Simulation summary

RbBaSb in P6₃/mmc, no. 194 by AM05 (remark: doubtful) => mean electron effective mass 0.24 electron masses
Ta₂Ag in P4/nmm, no. 129 by vdW-DF3-opt2 => volume 17.5 Å³ per atom
Cd₃S₂Se in R3m, no. 160 by PBEsol => formation energy -0.61 eV per atom
α-GeTe in R3m, no. 160, at a pressure of 1 GPa by PBE0 => calculated smallest direct gap 1.562 eV